RPBE on r²SCAN geometries gives Pt on Ta's site in amorphous Ta36Si14N50 (mean over sites) (remark: not checked against measurements; a learned potential made the glass; the glass settled further at some sites; only 1 site gave a value; sites were chosen for an easy hop of the host's atom) a barrier to hop into a neighbouring Ta vacancy of 1.36 eV.
PBEsol on r²SCAN geometries predicts that Na on Ta's site in amorphous TaC (mean over sites) (remark: not checked against measurements; a learned potential made the glass; some hops end in hardly any well; only 2 sites gave a value; sites were chosen for an easy hop of the host's atom) has a barrier to hop into a neighbouring Ta vacancy of 0.54 eV.
r2SCAN meta-GGA gives Pd substituted at the Ta position in non-crystalline TaN (site-averaged) (remark: not checked against measurements; a learned potential made the glass; some hops end in hardly any well; sites were chosen for an easy hop of the host's atom) a barrier to hop into a neighbouring Ta vacancy of 0.22 eV.
PBEsol on r²SCAN geometries predicts that Rh substituted at the Ta position in non-crystalline TaC (site-averaged) (remark: not checked against measurements; a learned potential made the glass; some hops don't start from their lowest state; sites were chosen for an easy hop of the host's atom) has a barrier to hop into a neighbouring Ta vacancy of 0.67 eV.
RPBE on r²SCAN geometries predicts that Ir substituted at the Ta position in non-crystalline Ru50Ta50 (site-averaged) (remark: not checked against measurements; a learned potential made the glass; only 2 sites gave a value; sites were chosen for an easy hop of the host's atom) has a barrier to hop into a neighbouring Ta vacancy of 1.57 eV.
RPBE on r²SCAN geometries predicts that Ag substituted at the Ta position in non-crystalline Ta4N5 (site-averaged) (remark: not checked against measurements; a learned potential made the glass; only 1 site gave a value; sites were chosen for an easy hop of the host's atom) has a barrier to hop into a neighbouring Ta vacancy of 1.18 eV.
RPBE on r²SCAN geometries gives La on Ta's site in amorphous Ta4N5 (mean over sites) (remark: not checked against measurements; a learned potential made the glass; sites were chosen for an easy hop of the host's atom) a barrier to hop into a neighbouring Ta vacancy of 1.06 eV.
PBEsol on r²SCAN geometries predicts that Mg substituted at the Ta position in non-crystalline Ta50N32O18 (site-averaged) (remark: not checked against measurements; a learned potential made the glass; other atoms move most in some hops; sites were chosen for an easy hop of the host's atom) has a barrier to hop into a neighbouring Ta vacancy of 0.41 eV and an activation energy of the vacancy hop relative to Ta's own (barrier difference less binding) of -1.30 eV.
RPBE on r²SCAN geometries gives Ru substituted at the Ta position in non-crystalline Ta36Si14N50 (site-averaged) (remark: not checked against measurements; a learned potential made the glass; only 1 site gave a value; sites were chosen for an easy hop of the host's atom) a barrier to hop into a neighbouring Ta vacancy of 1.13 eV.
RPBE on r²SCAN geometries predicts that Sn substituted at the Ta position in non-crystalline Ta50N32O18 (site-averaged) (remark: not checked against measurements; a learned potential made the glass; only 2 sites gave a value; sites were chosen for an easy hop of the host's atom) has a barrier to hop into a neighbouring Ta vacancy of 0.78 eV and an activation energy of the vacancy hop relative to Ta's own (barrier difference less binding) of -0.81 eV.
r2SCAN meta-GGA gives P substituted at the Ta position in non-crystalline Ta36Si14N50 (site-averaged) (remark: not checked against measurements; a learned potential made the glass; only 1 site gave a value; sites were chosen for an easy hop of the host's atom) a barrier to hop into a neighbouring Ta vacancy of 1.89 eV.
PBEsol on r²SCAN geometries predicts that Au on Ta's site in amorphous Ta50Si20N30 (mean over sites) (remark: not checked against measurements; a learned potential made the glass; only 1 site gave a value; sites were chosen for an easy hop of the host's atom) has a barrier to hop into a neighbouring Ta vacancy of 0.98 eV and an activation energy of the vacancy hop relative to Ta's own (barrier difference less binding) of -1.26 eV.
r2SCAN meta-GGA predicts that Ir substituted at the Ta position in non-crystalline Ru37Ta37N26 (site-averaged) (remark: not checked against measurements; a learned potential made the glass; only 2 sites gave a value; sites were chosen for an easy hop of the host's atom) has a barrier to hop into a neighbouring Ta vacancy of 0.71 eV.
r2SCAN meta-GGA predicts that Ti on Ta's site in amorphous Ta4N (mean over sites) (remark: not checked against measurements; a learned potential made the glass; some hops end in hardly any well; sites were chosen for an easy hop of the host's atom) has a barrier to hop into a neighbouring Ta vacancy of 0.64 eV and an activation energy of the vacancy hop relative to Ta's own (barrier difference less binding) of -0.26 eV.